First-principles data

ZnSiO₃(11-20) surface in R3m, 9.4 Å thick / r2SCAN meta-GGA / E_vac − E_CBM: 3.74 eV
MgZn₄Se₅ (magnesium zinc selenide) in I-4, (100) surface plane, 13.5 Å thick / DFT (PBEsol) / ionization potential (IP): 5.77 eV
Sn₄Pb₄Se₃Te₅ in Cm, bismuth substitutional on lead (site 1 of 3), 1/8 substitution / vdW-DF2 / calculated maximum bandgap in the neighbourhood of the Fermi energy: 0.217 eV / calculated ε(lowest unoccupied) − ε(highest occupied): 0.000 eV
BaSe3 in Cmcm, As substituting for Se (5-fold site), 1 in 24 / r2SCAN meta-GGA / lattice parameter a: 8.410 angstrom / b-axis length: 10.82 angstrom / c lattice constant: 6.044 angstrom / average distance from the dopant atom to the nearest neighboring atom: 2.324 angstrom / per-atom volume change ΔV/V0: 0.208 %
ZnIn2GeO6 in R3, neutral He interstitial, 40-atom cell, from the pure elements / r2SCAN+D3(BJ)+SOC (remark: doubtful: it includes the strain energy of another functional's geometry) / formation energy E_f: 1.27 eV
intermetallic MoRh₂Al(110) surface in P4/mmm, 4.0 Å thick / r2SCAN meta-GGA / work function: 4.70 eV
MnNi₅P (manganese nickel phosphide) in P4/mmm, neutral native nickel interstitial, supercell size: 28 atoms / PBEsol+DMFT / largest local d moment surviving at long times in the paramagnet: 3.701 μ_B / largest instantaneous d-shell magnetic moment: 3.828 μ_B
intermetallic InBi in P4/nmm, platinum substitutional on indium, 1/16 substitution / DFT (PBEsol) / lattice parameter a: 4.925 angstrom / c lattice constant: 4.771 angstrom / mean dopant-site bond length (CN = 12): 3.438 angstrom / per-atom volume change ΔV/V0: -1.212 %
TiPtS₄ (titanium platinum sulfide) in P-3m1, neutral antisite sulfur on the platinum sublattice, supercell size: 36 atoms / HSE12s / calculated maximum bandgap in the neighbourhood of the Fermi energy: 0.334 eV / calculated ε(lowest unoccupied) − ε(highest occupied): 0.334 eV
MgNiP in P4/nmm, (100) surface, 9.4 Å film / r2SCAN+rVV10 / work function: 4.23 eV
double perovskite NbAlSr₂O₆, tin substitutional on niobium, 1/4 substitution / LC-ωPBE (remark: doubtful) / maximum site-projected spin moment: 0.069 μ_B
MgHf4In5 in P4/mmm, neutral Hf vacancy (site 2 of 2), 40-atom cell / DFT (PBEsol) / electronic DOS in a window of about ±0.4 eV centered on the Fermi energy: 0.571 states/eV per atom